At the r²SCAN+rVV10 level, a 2D slab of ordered MoSe1.75S0.25 (No. 160) (N = 2 layers) shows a calculated E_gap of 1.41 eV.

At the HSE level, BaAl2Ti2O8 (P-3) shows a calculated E_gap of 6.58 eV.

At the optB88-vdW level, the zinc oxide ZnO shows a calculated E_gap of 0.87 eV. In experiments on it, the band gap is 3.2 eV (wurtzite).

At the HSE level, InAl3P3Sb(11-20) (No. 160) (t_film = 8.1 Å) shows a calculated E_gap of 1.62 eV.

At the r²SCAN level, ordered Ba2.5Ca0.5Mg2(101) (No. 123) (t_film = 12.7 Å) shows a calculated E_gap of 0.00 eV.

At the HSE level, a (100)-oriented surface of potassium phosphide KP (No. 19) (t_film = 12.0 Å) (remark: doubtful: the gap is so narrow that the bands may be crossed or inverted) shows a calculated E_gap of 0.11 eV.

According to GGA-PBEsol, Cu4Hg2SnPbSe8 (No. 44) has a calculated E_gap of 0.00 eV.

According to TM, a (11-20)-oriented surface of strontium gold arsenide SrAuAs (No. 194) (t_film = 11.1 Å) has a calculated E_gap of 0.00 eV.